Computed values

When MgTaCoB₆ [Pmma] is calculated with r2SCAN, the formation energy is -0.39 eV/atom.
We ran r2SCAN on TlCu₃In₆SiTe₁₃ [P1] and found that its formation energy is -0.35 eV/atom.
We ran HSE06 on CuZnAuSiTe₄ [I4̄] and found that its formation energy is -0.26 eV/atom.
When Rb₂InAlSn₄ [P2₁] is calculated with r2SCAN, the formation energy is -0.19 eV/atom.